NbNi2Zn3 in P4/mmm was studied in HSE06, where its theoretical energy gap equals 0.00 eV.
The (110) surface plane of HfPdZn₄ intermetallic in P4/mmm (t_film = 10.6 Å) was studied in r²SCAN, where its density of states within about 0.2 eV of the Fermi energy equals 0.495 states/eV per atom.
Fe substituting for Cu in TiWNiCu in P4mm (1 in 8) was studied in PBEsol, where its density of states within about 0.4 eV of the Fermi energy equals 0.902 states/eV per atom and its largest atomic spin magnetic moment equals 0.000 Bohr magnetons.
The (100) surface plane of Hf₂In₄Ga intermetallic in P4/mbm (t_film = 5.0 Å) was studied in r²SCAN, where its density of states within about 0.2 eV of the Fermi energy equals 0.638 states/eV per atom.
Ni4Au2Sn7 in C2/m was studied in r²SCAN+rVV10, where its density of states within about 0.4 eV of the Fermi energy equals 0.353 states/eV per atom.
Within HSE06, Ge substituting for As (site 1 of 2) in In2Ga2PAs3 in C2 (1 in 12) is found to have a substitution energy of 1.75 eV.
The (110) surface plane of TiV₂Mo intermetallic in Fm3̄m (t_film = 6.5 Å) was studied in HSE06, where its theoretical energy gap equals 0.00 eV.
Sr substituting for Cs in CsMg2Zn2As3 in P-4m2 (1 in 4) was studied in PBEsol+D3(BJ) (remark: doubtful: it includes the strain energy of another functional's geometry), where its substitution energy equals 0.10 eV.
Within vdW-DF2, a Ga-on-Ge substitution (Ga_Ge) in Pd₂Ge (palladium germanide) in I4/mmm (1-in-8 replacement) (remark: doubtful: it includes the strain energy of another functional's geometry) is found to have a substitution energy of -0.29 eV.
Within PBEsol, Sr₂NiO₃Cl (100) in P4/nmm (t_film = 9.5 Å) is found to have a magnetic moment of 0.14 μB/atom.
A neutral Br vacancy defect (Va_Br) in TlMnVBr₆ (thallium manganese vanadium bromide) in P312 (pure-element reservoirs, 27-atom supercell) was studied in PBEsol, where its formation enthalpy equals 1.89 eV.
The (101̄0) surface plane of In₂AlAs₃ (indium aluminum arsenide) in P6₃mc (t_film = 10.9 Å) was studied in r²SCAN, where its surface energy σ equals 0.54 J/m².
A Te-on-S substitution (Te_S) (site 1 of 4) in 6R-TaS₂ (1-in-16 replacement) was studied in BEEF-vdW (remark: doubtful: the cells may differ in a second way, such as a distortion that only some of them made, so their differences needn't come from the stated change), where its substitution energy equals 1.25 eV.
Within r²SCAN+D3(BJ)-ATM, the (001) surface plane of LaAuZn₂ intermetallic in Cmcm (t_film = 10.1 Å) is found to have a workfunction of 3.93 eV.
A neutral Nb vacancy defect (Vac_Nb) in NbNi₂Al₃ intermetallic in P4/mmm (pure-element reservoirs, 24-atom supercell) was studied in TM (remark: doubtful: it includes the strain energy of another functional's geometry), where its formation enthalpy equals 2.27 eV.
Within MGGAC, a Br-on-Cl substitution (Br_Cl) in elpasolite Cs₂NaUCl₆ (1-in-18 replacement) (remark: doubtful) is found to have a theoretical HOMO-LUMO energy gap ΔEHL of 2.599 eV.